crystal  space group  system  method  remark  result
Cu4Zn8Sn  C2/m  point defect Sn_Cu[0], 26-atom cell  BEEF-vdW  -  D(E) averaged from about 0.4 eV below to about 0.4 eV above EF 0.307 states/eV per atom
Sc4Pd2HgIn  C2/m  -  LDA (VWN)  -  D(E) averaged from about 0.4 eV below to about 0.4 eV above EF 0.887 states/eV per atom
LiFePb2O6  C2/c  -  r²SCAN  not the ground state  theoretical VBM–CBM gap 0.4 eV
B20 NiSi  P213  point defect Be_Ni, 1 in 16  HSE  -  substitution energy E_sub 2.5 eV
V3SnO8  P2  point defect Ta_V (site 2 of 3), 1 in 6  MS0  -  D(E) averaged from about 0.4 eV below to about 0.4 eV above EF 0.109 states/eV per atom; spin polarization near the Fermi level 99.88 %; total magnetic moment per cell 6 Bohr magnetons; maximum atom-resolved spin moment 1.694 Bohr magnetons
(110) Sc4HfPd5 surface  P4/mmm  9.2 Å film  HSEsol  doubtful  D(E) averaged from about 0.2 eV below to about 0.2 eV above EF 0.541 states/eV per atom
Au3In4Sb2  Immm  (010) surface, 7.0 Å film  mBEEF  doubtful: it includes the strain energy of another functional's geometry  γ_surf 0.5 J m-2
(110) YLuS3 surface  Cmcm  7.1 Å film  r²SCAN+rVV10  -  γ_surf 1.2 J m-2
(11-20) MgCu2Se2 surface  R-3m  3.9 Å film  optB86b-vdW  -  valence band maximum below the vacuum level 5.1 eV
La6AlSb2  -  (10-10) film, about 7 Å thick (on the ordered crystal's own axes), with Y for the outermost La  EV93  -  work function Φ 2.7 eV
LaLuCu2O6  R32  -  LDA+U  doubtful: the cell and its end members may not have kept one structure  alloy formation enthalpy from the R-3c parent compounds LaCuO3 and LuCuO3 18.68 meV per atom
Cs2InBiI6  R-3  -  r²SCAN+D3(BJ)  -  mh* (harmonic average over directions) 0.080 m₀
CrRh2  P63/mmc  (0001) surface, 19.1 Å film  SCAN+rVV10  doubtful: it includes the strain energy of another functional's geometry  γ_surf 1.8 J m-2
(010) Cs2Se surface  Fdd2  19.2 Å film  PBEsol+D3(BJ)  -  valence band maximum below the vacuum level 2.5 eV
WCr  -  (001)-cut slab, about 12 Å thick, with Ta for the outermost W  LDA  -  D(E) averaged from about 0.2 eV below to about 0.2 eV above EF 1.224 states/eV per atom
NaMnGe2O6  C2/c  N substituting for O (4-fold site), 4.17% N  HSE  -  unit-cell parameter a 9.886 Å; b 8.733 Å; c-axis lattice parameter 5.600 Å; mean distance between the dopant and its 2 nearest neighbours 1.854 Å; change in cell volume per atom -0.944 %
Ba2BiSbO6  R-3  -  vdW-DF-C09  -  theoretical VBM–CBM gap 1.6 eV
PdAgSn2  -  (11-20) film, about 10 Å thick, with Ga for the outermost Sn  HSEsol  -  D(E) averaged from about 0.2 eV below to about 0.2 eV above EF 0.396 states/eV per atom
(100) ZrTiO4 surface  P-421m  9.4 Å film  LDA  doubtful: it includes the strain energy of another functional's geometry  γ_surf 1.2 J m-2
Ta2Mo5  I4/mmm  -  GGA-PBEsol  -  formation energy per atom -0.1 eV atom⁻¹
beta-MoGe2  I4/mmm  point defect Pb_Ge, 1 in 18  r²SCAN  -  substitution energy E_sub 2.0 eV
NiAs-type BaO  -  point defect Br_O, 4.17% Br  r²SCAN  -  unit-cell parameter a 3.821 Å; c-axis lattice parameter 6.707 Å; mean distance between the dopant and its 6 nearest neighbours 3.086 Å; change in cell volume per atom 3.226 %
MgCd4SeTe4  Cm  point defect Sb_Te (site 4 of 4), 12.5% Sb  r²SCAN  -  theoretical largest Eg near the Fermi energy 1.049 eV; theoretical energy gap between occupied and unoccupied states 0.000 eV
MgZn3STe3  Pm  point defect Se_Te (next to 2 Mg and 2 Zn), 1 in 12  HSE  -  theoretical largest Eg near the Fermi energy 1.578 eV; theoretical energy gap between occupied and unoccupied states 1.578 eV